{"compound": "O-covered Mo(110) (0.50 ML, threefold sites, 2×1)", "system": "surface Mo atom (bonded to O and 10 Mo, and to C of the adsorbate; 1.0 Å below the adsorbate-free surface's top heavy atom) beside reacted ZnEt2 (split into C2H5Zn (on Mo) and C2H5 (on Mo)), coverage 0.89 per nm²", "method": "r2SCAN ΔSCF on r2SCAN+rVV10 geometries", "remark": "its lab check passed, but had no case like this; other products may be lower", "binding energy of the Mo 3d5/2 photoemission line (zero at the Fermi level, calibrated using one measured line) [eV]": 228.15, "Mo 3d5/2 relative binding energy (substrate line set to zero) [eV]": 0.25, "Mo 3d5/2 core-level shift excluding final-state screening, relative to the same line of the substrate [eV]": 0.30, "Mo 3d5/2 XPS shift due to final-state effects, measured from the substrate's own peak [eV]": -0.05}
{"compound": "amorphous TiO2 with 4.1×10¹⁴ OH/cm²", "system": "reaction O-[C6H11]* + HfCl4 → O-HfCl3* + [C6H11]Cl at a full inhibitor layer of 3-hexyne (bound by hexyne + H* → C6H11*; 2.7 per nm²), less one molecule per cell,, 1.46 nm² cell", "method": "HSE06-D3(BJ)//r2SCAN+rVV10", "remark": "not checked against measurements; one patch of a glass that a learned potential made; the separated products may be too high", "ΔE, separated reactants → separated products [eV]": -0.21}
{"compound": "gas-phase dissociative electron attachment e⁻ + Hacnac → CH3NHC(CH)CH3 + CH3CO⁻", "system": "parent molecule: 4-methylamino-3-penten-2-one", "method": "B2GP-PLYP-D3(BJ)//ωB97X-D3(BJ)", "remark": "not checked against measurements", "E_th (thermochemical, 0 K) [eV]": 4.29}
{"compound": "In-Ga-Zn oxide (amorphous, 10:1:1 metal atomic ratio)", "system": "O atom (bonded to 3 In; 3.90 Å from the defect) at an O vacancy holding one H (charge +1; as H on metal; the missing O was bonded to 3 In; nearest metals In at 2.0 Å, In at 2.3 Å, In at 2.4 Å, In at 3.1 Å and In at 3.6 Å)", "method": "HSE06 on r2SCAN geometries", "remark": "such values missed their lab check; a learned potential made the glass", "¹⁷O quadrupolar coupling constant C_Q [MHz]": 5.59}
{"compound": "GaAs", "space_group": "F-43m", "system": "in biaxial tension in (111), equal strains in the plane, free along its normal", "method": "r2SCAN", "relative volume change at 0.8% biaxial strain [%]": 1.3, "relative volume change at 2% biaxial strain [%]": 3.2, "relative volume change at 4% biaxial strain [%]": 6.5, "relative volume change at 6% biaxial strain [%]": 9.9, "relative volume change at 8% biaxial strain [%]": 13.2, "relative volume change at 10% biaxial strain [%]": 16.8}
{"compound": "sinoite (N2OSi2)", "system": "Al-on-Si substitution adjacent to the N vacancy, charge +1, spin 1/2, about C1 symmetry, nucleus: O with 2 Si at 1.59 to 1.67 Å, 3.65 Å from the atom with the most spin", "method": "r2SCAN on HSE06 geometries", "remark": "this charge is never the stable one; not fully relaxed; in a test radical the isotropic part was over 25% off the all-electron value", "¹⁷O Fermi contact term [MHz]": -45.5, "¹⁷O anisotropic hfi parameter (A∥ − a)/2 [MHz]": -4.97}
{"compound": "gas-phase dissociation chd → C6H7 (SMILES [CH]1C=CC=CC1) + H", "system": "parent molecule: 1,3-cyclohexadiene", "method": "ωB97M-V//ωB97X-D3(BJ)", "remark": "not checked against measurements", "energy required to break the bond at T = 0 K [eV]": 3.15}
{"compound": "the gas-phase dissociative ionization e⁻ + InCpMe2 → InCpMe + CH3⁺ + 2 e⁻", "method": "B2GP-PLYP-D3(BJ)//ωB97X-D3(BJ)", "remark": "not checked against measurements", "E_th (thermochemical, 0 K) [eV]": 12.22}
{"compound": "planar-constrained hexagonal h-AlN with 4.17% of the cations replaced by Yb", "system": "stress-free, one quasi-random Al46Yb2N48 cell", "method": "HSE06 on r2SCAN+rVV10 geometries", "remark": "not checked against measurements", "total energy relative to the wurtzite structure [meV per formula unit]": 213.6}
{"compound": "In-Ga-Zn oxide (amorphous, 4:2:3 metal atomic ratio)", "system": "O atom (bonded to 2 In, 1 Ga and 1 Zn; 3.46 Å from the defect) at an O vacancy (charge +2; the missing O was bonded to 3 In; nearest metals In at 2.3 Å, In at 2.4 Å, In at 2.7 Å, Ga at 3.0 Å and Zn at 3.1 Å)", "method": "HSE06 on r2SCAN geometries", "remark": "such values missed their lab check; a learned potential made the glass; includes a lasting rearrangement of the glass", "¹⁷O quadrupolar coupling constant C_Q [MHz]": -3.11}
{"compound": "clean (111) surface of copper", "system": "reaction RuO4 → RuO4* (between the inhibitors) at a full inhibitor layer of 1,2,4-triazole (bound by triazole → C2H2N3* + ½ H2; 5.4 per nm²), 1.48 nm² cell, gas at 10 Pa", "method": "transition-state theory on r2SCAN+rVV10", "remark": "not checked against measurements; from a constrained structure, not a true saddle; the inhibitors move aside, over an unknown barrier; the top may be a constrained point on the way into the layer; with estimated vibrations", "activation energy of the reaction from the adsorbed state, from the local Arrhenius slope at 250 °C [eV]": 0.26, "log10 of the forward prefactor in s⁻¹ at 250 °C, with the adsorbed state as the initial state": 12.1, "log10 k_fwd (k_fwd in s⁻¹, adsorbed reactant) at 250 °C": 9.6, "log10 of the probability of reaction per gas-surface collision at 250 °C": -2.3}
{"compound": "reduced-density amorphous InGaZnO4 (ρ = 5.24 g cm⁻³)", "system": "Zn atom (bonded to 4 O; 3.70 Å from the defect) at interstitial H (charge -1; as a hydroxyl; nearest metals In at 2.6 Å, Zn at 2.6 Å, Ga at 3.0 Å, Ga at 3.0 Å and Ga at 3.1 Å)", "method": "r2SCAN", "remark": "not checked against measurements; a learned potential made the glass; metals trap two of the electrons, and in HSE06 such forms are almost never as stable as charge +1; without the cell's charged background, about 0.2 eV higher per unit of positive charge; with the core hole its sign may differ", "initial-state Zn 1s binding energy relative to the average for zinc in the defect-free film [eV]": -0.25, "initial-state Zn 1s core-level binding energy shift relative to the same atom in the defect-free structure [eV]": 0.14}